Fr2NaAlF6 (space group Fm-3m) was studied in LDA+SOC (remark: doubtful), where its hole conductivity effective mass (directional harmonic mean) equals 1.197 m0.